Relaxed structures from a DFT study of interstitial Ca at the 90° Shockley partial in Si (Fd-3m)

They can include metastable forms and reference structures, such as a clean host or a free molecule. Learned potentials proposed many of the starting structures, and made any amorphous part.

The defect in the dipole's cell (CaSi576), relaxed in r2SCAN:
577
Lattice="18.8433 -18.9121 -0.0004 21.0148 18.9121 -0.0003 0 0 15.3992" pbc="T T T"
Si 16.45 -13.011 0.027
Si 23.092 -12.984 0.036
Si 18.665 -12.214 0.026
Si 25.264 -12.141 0.037
Si 11.923 -9.86 0.016
Si 7.468 -6.648 0.033
Si 9.703 -5.792 0.032
Si 30.656 3.435 0.027
Si 30.688 5.833 0.008
Si 32.932 6.652 0.022
Si 28.478 9.873 0.014
Si 15.184 12.152 0.047
Si 21.763 12.194 0.016
Si 17.372 12.947 0.004
Si 23.975 12.989 0.029
Si 17.302 15.283 0.018
Si 19.463 16.133 0.049
Si 21.02 -16.154 0.071
Si 16.548 -15.372 0.062
Si 9.695 -3.377 0.054
Si 31.942 -2.85 0.146
Si 5.079 -2.754 0.083
Si 38.083 -0.413 0.076
Si 2.517 0.402 0.132
Si 35.87 0.368 0.052
Si 35.355 2.704 0.07
Si 8.644 2.896 0.122
Si 4.349 3.572 0.083
Si 23.886 15.348 0.06
Si 4.762 -0.396 0.222
Si 9.091 0.617 0.518
Si 32.489 -0.616 0.703
Si 11.355 0.626 1.421
Si 15.728 -0.402 1.696
Si 28.86 -0.441 1.749
Si 19.886 -3.555 1.842
Si 13.142 -3.48 1.818
Si 15.439 -2.748 1.822
Si 22.122 -2.746 1.846
Si 34.664 -0.596 1.797
Si 22.396 -0.396 1.788
Si 17.985 0.389 1.769
Si 24.66 0.396 1.761
Si 18.268 2.738 1.827
Si 24.938 2.745 1.847
Si 11.769 2.908 1.784
Si 20.502 3.542 1.844
Si 13.982 3.595 1.809
Si 15.269 -12.271 1.939
Si 15.268 -9.884 1.913
Si 21.951 -9.843 1.917
Si 28.519 -9.794 1.879
Si 17.503 -9.085 1.909
Si 10.806 -9.029 1.94
Si 24.147 -9.027 1.916
Si 30.737 -6.775 1.889
Si 17.544 -6.715 1.874
Si 24.174 -6.681 1.886
Si 10.823 -6.626 1.946
Si 13.079 -5.861 1.869
Si 19.778 -5.917 1.875
Si 26.381 -5.893 1.876
Si 26.462 -3.548 1.86
Si 28.674 -2.794 1.889
Si 27.227 3.493 1.856
Si 34.045 5.794 1.939
Si 14.046 5.935 1.852
Si 20.619 5.9 1.875
Si 27.313 5.872 1.891
Si 16.252 6.7 1.877
Si 22.851 6.693 1.887
Si 29.563 6.668 1.926
Si 9.682 6.802 1.865
Si 16.278 9.045 1.921
Si 22.893 9.055 1.915
Si 29.591 9.058 1.936
Si 11.898 9.819 1.879
Si 18.48 9.834 1.913
Si 25.123 9.843 1.927
Si 18.455 12.183 1.943
Si 20.654 12.977 1.947
Si 17.708 -16.16 1.981
Si 19.898 -15.355 1.987
Si 19.79 -13 1.952
Si 21.986 -12.198 1.954
Si 32.93 -6.021 1.993
Si 6.317 -5.889 1.968
Si 6.25 -3.518 2.001
Si 35.084 -2.893 1.963
Si 8.469 -2.654 2.015
Si 39.101 0.4 2.009
Si 31.698 2.624 1.997
Si 5.439 2.765 2.019
Si 34.044 3.377 1.959
Si 7.565 3.661 2.033
Si 7.506 5.993 1.967
Si 25.107 12.213 1.953
Si 20.562 15.327 1.973
Si 22.752 16.139 1.99
Si 32.916 -3.704 2.069
Si 1.47 -0.408 2.051
Si 31.013 0.328 2.192
Si 5.811 0.417 2.182
Si 8.089 -0.316 2.376
Si 12.368 -0.31 3.416
Si 14.658 0.4 3.597
Si 12.022 -2.653 3.735
Si 19.061 -0.409 3.698
Si 25.614 -0.397 3.738
Si 27.845 0.343 3.702
Si 21.312 0.399 3.715
Si 14.985 2.745 3.726
Si 10.769 3.76 3.733
Si 18.627 -9.862 3.836
Si 25.224 -9.823 3.844
Si 14.16 -9.061 3.831
Si 20.842 -9.063 3.835
Si 27.42 -9.043 3.805
Si 14.191 -6.679 3.797
Si 20.873 -6.704 3.804
Si 27.423 -6.722 3.8
Si 29.64 -6.035 3.803
Si 16.444 -5.913 3.792
Si 23.086 -5.898 3.805
Si 29.656 -3.728 3.801
Si 16.541 -3.549 3.752
Si 23.182 -3.544 3.777
Si 18.8 -2.761 3.761
Si 25.399 -2.75 3.777
Si 35.645 0.335 3.786
Si 21.586 2.749 3.767
Si 28.283 2.689 3.818
Si 17.207 3.533 3.756
Si 23.844 3.541 3.779
Si 17.314 5.889 3.796
Si 23.956 5.903 3.809
Si 10.775 6.066 3.778
Si 12.992 6.747 3.781
Si 19.53 6.688 3.805
Si 26.208 6.675 3.826
Si 19.569 9.045 3.837
Si 12.995 9.069 3.807
Si 26.247 9.054 3.85
Si 21.784 9.838 3.845
Si 21.011 -16.16 3.92
Si 16.501 -15.395 3.873
Si 16.437 -13.028 3.859
Si 23.082 -12.995 3.885
Si 18.652 -12.225 3.864
Si 25.253 -12.157 3.885
Si 11.923 -9.864 3.858
Si 7.473 -6.66 3.889
Si 9.704 -5.796 3.884
Si 9.697 -3.379 3.905
Si 5.075 -2.754 3.937
Si 37.945 -0.436 3.852
Si 35.279 2.676 3.865
Si 30.577 3.517 3.85
Si 4.342 3.565 3.933
Si 30.664 5.884 3.875
Si 32.934 6.647 3.864
Si 15.195 9.833 3.857
Si 28.486 9.854 3.876
Si 15.17 12.166 3.921
Si 21.761 12.196 3.873
Si 17.356 12.963 3.879
Si 23.973 12.99 3.883
Si 17.29 15.305 3.922
Si 23.882 15.349 3.913
Si 19.457 16.132 3.899
Si 31.783 -2.853 3.963
Si 2.499 0.396 3.999
Si 8.644 2.897 3.97
Si 4.752 -0.397 4.086
Si 31.181 -0.61 4.352
Si 9.093 0.618 4.366
Si 32.933 0.776 4.775
Si 11.357 0.627 5.269
Si 29.031 -0.622 5.479
Si 15.733 -0.404 5.547
Si 17.993 0.385 5.62
Si 31.927 2.768 5.645
Si 11.768 2.91 5.633
Si 28.518 -9.791 5.728
Si 30.732 -6.769 5.739
Si 17.553 -6.699 5.723
Si 24.15 -6.707 5.734
Si 13.081 -5.866 5.719
Si 19.783 -5.91 5.724
Si 26.354 -5.937 5.723
Si 19.882 -3.553 5.693
Si 26.408 -3.604 5.705
Si 13.144 -3.484 5.668
Si 28.617 -2.912 5.707
Si 15.442 -2.751 5.672
Si 22.113 -2.749 5.698
Si 22.337 -0.396 5.662
Si 24.565 0.407 5.655
Si 18.27 2.734 5.677
Si 24.919 2.747 5.717
Si 20.505 3.539 5.696
Si 27.209 3.499 5.749
Si 13.981 3.596 5.658
Si 14.044 5.936 5.701
Si 20.621 5.897 5.726
Si 16.251 6.697 5.726
Si 22.853 6.69 5.738
Si 9.684 6.804 5.714
Si 11.9 9.824 5.731
Si 17.676 -16.167 5.795
Si 19.877 -15.366 5.829
Si 13.106 -12.986 5.801
Si 19.773 -13.01 5.796
Si 15.33 -12.203 5.78
Si 21.972 -12.211 5.801
Si 21.936 -9.857 5.765
Si 15.296 -9.838 5.759
Si 17.525 -9.059 5.756
Si 10.808 -9.041 5.79
Si 24.131 -9.049 5.764
Si 10.825 -6.634 5.795
Si 6.32 -5.892 5.818
Si 32.9 -5.926 5.834
Si 6.253 -3.52 5.849
Si 34.983 -2.783 5.818
Si 34.754 -0.425 5.8
Si 38.974 0.382 5.818
Si 34.189 3.568 5.789
Si 27.308 5.872 5.762
Si 7.506 5.994 5.816
Si 29.569 6.636 5.823
Si 16.277 9.039 5.77
Si 29.597 9.036 5.811
Si 22.895 9.052 5.766
Si 18.476 9.836 5.768
Si 25.125 9.842 5.778
Si 18.448 12.187 5.802
Si 25.109 12.212 5.803
Si 20.644 12.986 5.8
Si 20.556 15.341 5.826
Si 22.745 16.144 5.842
Si 32.811 -3.575 5.924
Si 8.471 -2.654 5.864
Si 1.39 -0.412 5.891
Si 5.441 2.766 5.868
Si 7.567 3.662 5.882
Si 5.823 0.42 6.03
Si 8.097 -0.315 6.225
Si 12.369 -0.31 7.265
Si 27.986 0.278 7.437
Si 14.659 0.401 7.446
Si 25.692 -0.413 7.517
Si 16.445 -5.914 7.645
Si 16.541 -3.551 7.606
Si 23.178 -3.546 7.626
Si 18.799 -2.763 7.616
Si 25.395 -2.759 7.62
Si 12.024 -2.653 7.584
Si 19.049 -0.411 7.565
Si 21.292 0.399 7.591
Si 28.36 2.623 7.635
Si 14.984 2.746 7.575
Si 21.579 2.749 7.625
Si 17.206 3.53 7.604
Si 23.835 3.546 7.643
Si 10.769 3.761 7.583
Si 17.314 5.885 7.643
Si 10.774 6.067 7.628
Si 12.992 6.746 7.631
Si 16.606 -15.343 7.741
Si 16.456 -12.985 7.717
Si 23.077 -12.999 7.732
Si 18.673 -12.208 7.721
Si 25.249 -12.163 7.734
Si 11.922 -9.862 7.716
Si 18.633 -9.849 7.688
Si 25.218 -9.831 7.694
Si 14.163 -9.063 7.684
Si 20.847 -9.059 7.687
Si 27.415 -9.053 7.656
Si 7.474 -6.658 7.74
Si 14.191 -6.681 7.65
Si 20.873 -6.701 7.655
Si 27.414 -6.735 7.652
Si 29.632 -6.048 7.66
Si 23.085 -5.901 7.656
Si 9.706 -5.797 7.733
Si 29.621 -3.746 7.656
Ca 33.005 1.162 7.67
Si 30.704 3.294 7.729
Si 30.72 5.743 7.726
Si 23.953 5.907 7.665
Si 32.938 6.649 7.723
Si 19.529 6.685 7.653
Si 26.204 6.683 7.683
Si 19.57 9.041 7.684
Si 12.995 9.068 7.657
Si 26.246 9.059 7.704
Si 15.19 9.847 7.69
Si 21.783 9.839 7.692
Si 28.486 9.858 7.73
Si 15.156 12.187 7.738
Si 21.761 12.198 7.718
Si 17.338 12.997 7.72
Si 23.973 12.993 7.728
Si 17.241 15.353 7.747
Si 21.002 -16.16 7.762
Si 9.699 -3.38 7.753
Si 5.078 -2.751 7.782
Si 37.995 -0.424 7.795
Si 2.485 0.396 7.818
Si 35.75 0.381 7.819
Si 35.41 2.796 7.755
Si 8.644 2.898 7.821
Si 4.335 3.561 7.779
Si 23.886 15.352 7.759
Si 19.431 16.131 7.754
Si 31.717 -2.802 7.884
Si 4.744 -0.396 7.915
Si 9.098 0.62 8.215
Si 31.02 -0.59 8.394
Si 11.359 0.628 9.119
Si 28.895 -0.674 9.347
Si 15.726 -0.404 9.401
Si 19.889 -3.552 9.546
Si 13.143 -3.483 9.519
Si 15.44 -2.751 9.524
Si 22.392 -0.397 9.501
Si 17.981 0.386 9.479
Si 24.653 0.391 9.471
Si 18.264 2.735 9.529
Si 11.769 2.912 9.483
Si 20.496 3.54 9.547
Si 13.981 3.6 9.508
Si 15.314 -12.224 9.644
Si 15.288 -9.851 9.614
Si 21.937 -9.857 9.618
Si 28.516 -9.794 9.579
Si 17.521 -9.066 9.61
Si 24.13 -9.055 9.617
Si 10.809 -9.038 9.643
Si 30.734 -6.78 9.591
Si 17.552 -6.703 9.576
Si 24.141 -6.718 9.587
Si 10.824 -6.632 9.647
Si 26.341 -5.959 9.576
Si 13.081 -5.865 9.57
Si 19.785 -5.911 9.578
Si 26.373 -3.634 9.558
Si 28.57 -2.958 9.566
Si 22.124 -2.747 9.551
Si 24.951 2.738 9.553
Si 27.253 3.477 9.559
Si 14.043 5.94 9.553
Si 20.617 5.896 9.574
Si 27.327 5.855 9.592
Si 29.595 6.6 9.641
Si 16.25 6.702 9.568
Si 22.847 6.696 9.587
Si 9.681 6.802 9.566
Si 16.275 9.046 9.604
Si 29.607 9.015 9.644
Si 22.893 9.057 9.614
Si 11.899 9.816 9.584
Si 18.475 9.843 9.606
Si 25.121 9.849 9.626
Si 18.447 12.196 9.632
Si 25.108 12.218 9.65
Si 20.647 12.987 9.644
Si 17.71 -16.151 9.686
Si 19.903 -15.354 9.688
Si 13.081 -13.025 9.651
Si 19.786 -13.001 9.653
Si 21.981 -12.208 9.654
Si 32.913 -5.967 9.678
Si 6.318 -5.884 9.664
Si 32.84 -3.63 9.743
Si 6.253 -3.513 9.696
Si 34.987 -2.778 9.688
Si 8.473 -2.653 9.712
Si 1.451 -0.407 9.743
Si 39.071 0.407 9.705
Si 5.436 2.766 9.716
Si 34.173 3.511 9.703
Si 7.563 3.661 9.731
Si 7.503 5.993 9.666
Si 20.556 15.341 9.672
Si 22.749 16.143 9.685
Si 34.586 -0.437 9.809
Si 31.913 2.656 9.826
Si 5.814 0.419 9.868
Si 8.092 -0.314 10.067
Si 32.213 0.231 10.246
Si 12.366 -0.31 11.116
Si 27.994 0.308 11.304
Si 14.654 0.401 11.298
Si 12.022 -2.653 11.434
Si 19.066 -0.409 11.407
Si 25.714 -0.409 11.39
Si 21.32 0.398 11.426
Si 14.982 2.745 11.425
Si 10.768 3.762 11.433
Si 18.636 -9.848 11.541
Si 25.225 -9.824 11.547
Si 14.164 -9.06 11.537
Si 20.85 -9.055 11.54
Si 27.422 -9.045 11.51
Si 14.192 -6.678 11.501
Si 20.879 -6.698 11.509
Si 27.426 -6.726 11.504
Si 29.648 -6.043 11.514
Si 16.446 -5.912 11.496
Si 23.093 -5.895 11.51
Si 29.646 -3.737 11.5
Si 16.542 -3.549 11.456
Si 23.187 -3.539 11.485
Si 18.802 -2.761 11.466
Si 25.409 -2.755 11.481
Si 21.586 2.749 11.466
Si 28.357 2.656 11.491
Si 17.202 3.535 11.454
Si 23.843 3.541 11.473
Si 17.311 5.891 11.49
Si 23.956 5.903 11.503
Si 10.774 6.068 11.479
Si 19.528 6.687 11.498
Si 26.208 6.678 11.512
Si 12.99 6.751 11.485
Si 19.57 9.041 11.524
Si 12.994 9.075 11.514
Si 26.247 9.057 11.542
Si 15.199 9.828 11.537
Si 21.782 9.841 11.539
Si 21.014 -16.156 11.624
Si 16.569 -15.35 11.605
Si 16.46 -12.993 11.574
Si 23.083 -12.994 11.587
Si 18.674 -12.207 11.573
Si 25.255 -12.157 11.587
Si 11.925 -9.861 11.566
Si 7.473 -6.658 11.58
Si 9.704 -5.795 11.582
Si 9.697 -3.378 11.603
Si 5.079 -2.749 11.63
Si 38.019 -0.407 11.618
Si 35.789 0.413 11.605
Si 35.376 2.753 11.615
Si 4.345 3.566 11.634
Si 30.705 5.802 11.599
Si 32.945 6.65 11.583
Si 28.486 9.857 11.561
Si 15.178 12.159 11.58
Si 21.762 12.199 11.565
Si 17.356 12.98 11.563
Si 23.974 12.993 11.577
Si 17.275 15.331 11.589
Si 23.887 15.352 11.607
Si 19.448 16.143 11.596
Si 31.788 -2.888 11.716
Si 2.518 0.402 11.678
Si 8.643 2.899 11.669
Si 30.69 3.386 11.686
Si 4.764 -0.393 11.77
Si 9.091 0.62 12.062
Si 31.37 -0.638 12.31
Si 11.354 0.628 12.967
Si 29.082 -0.599 13.136
Si 15.731 -0.403 13.247
Si 17.99 0.388 13.321
Si 24.65 0.398 13.326
Si 11.767 2.909 13.332
Si 28.522 -9.786 13.433
Si 17.554 -6.7 13.427
Si 24.168 -6.692 13.439
Si 13.08 -5.864 13.421
Si 19.785 -5.908 13.428
Si 26.377 -5.918 13.429
Si 26.442 -3.582 13.411
Si 13.143 -3.482 13.369
Si 19.889 -3.55 13.397
Si 28.66 -2.88 13.412
Si 15.44 -2.749 13.373
Si 22.123 -2.743 13.404
Si 22.392 -0.394 13.352
Si 18.268 2.739 13.375
Si 24.935 2.747 13.396
Si 20.503 3.542 13.391
Si 27.222 3.501 13.401
Si 13.979 3.596 13.357
Si 14.044 5.935 13.401
Si 20.618 5.9 13.421
Si 27.311 5.876 13.437
Si 16.251 6.697 13.421
Si 22.851 6.692 13.431
Si 9.685 6.808 13.419
Si 11.9 9.835 13.443
Si 17.7 -16.155 13.537
Si 19.896 -15.354 13.542
Si 13.1 -13.02 13.508
Si 19.786 -12.999 13.506
Si 15.323 -12.215 13.497
Si 21.984 -12.2 13.506
Si 15.293 -9.846 13.467
Si 21.947 -9.846 13.47
Si 17.523 -9.062 13.461
Si 10.807 -9.034 13.492
Si 24.144 -9.035 13.468
Si 30.742 -6.753 13.457
Si 10.824 -6.629 13.496
Si 32.944 -6.006 13.52
Si 6.318 -5.887 13.509
Si 6.251 -3.516 13.544
Si 35.043 -2.788 13.517
Si 34.824 -0.418 13.54
Si 39.086 0.404 13.541
Si 34.2 3.522 13.54
Si 7.509 5.997 13.519
Si 29.565 6.657 13.489
Si 16.279 9.039 13.459
Si 22.893 9.053 13.46
Si 29.594 9.051 13.49
Si 18.482 9.827 13.453
Si 25.123 9.844 13.471
Si 18.46 12.173 13.474
Si 25.108 12.213 13.498
Si 20.652 12.985 13.493
Si 20.564 15.34 13.518
Si 22.755 16.143 13.535
Si 32.915 -3.684 13.588
Si 8.47 -2.653 13.562
Si 1.462 -0.405 13.588
Si 31.989 2.659 13.609
Si 5.444 2.768 13.569
Si 7.569 3.665 13.583
Si 5.824 0.421 13.726
Si 8.096 -0.314 13.921
Si 32.635 0.364 13.959
Si 12.365 -0.308 14.964
Si 28.067 0.342 15.116
Si 14.656 0.402 15.145
Si 25.763 -0.397 15.218
Si 16.443 -5.913 15.345
Si 16.54 -3.549 15.305
Si 23.201 -3.532 15.329
Si 18.798 -2.76 15.314
Si 12.021 -2.651 15.284
Si 25.428 -2.739 15.325
Si 19.061 -0.408 15.255
Si 21.312 0.4 15.272
Si 14.985 2.746 15.274
Si 28.348 2.693 15.31
Si 21.583 2.752 15.316
Si 17.206 3.535 15.304
Si 23.84 3.544 15.325
Si 10.768 3.758 15.284
Si 17.313 5.892 15.344
Si 10.775 6.063 15.329
Si 12.992 6.742 15.331
Si 18.633 -9.854 15.391
Si 25.243 -9.801 15.396
Si 14.16 -9.062 15.386
Si 20.848 -9.055 15.389
Si 27.442 -9.007 15.36
Si 14.191 -6.68 15.351
Si 20.881 -6.697 15.357
Si 27.467 -6.674 15.358
Si 23.096 -5.888 15.357
Si 29.686 -5.931 15.373
Si 29.731 -3.586 15.379
Si 23.952 5.906 15.356
Si 19.531 6.687 15.351
Si 26.203 6.681 15.368
Si 19.57 9.043 15.381
Si 12.999 9.063 15.358
Si 26.243 9.06 15.395
Si 15.201 9.823 15.394
Si 21.785 9.836 15.389
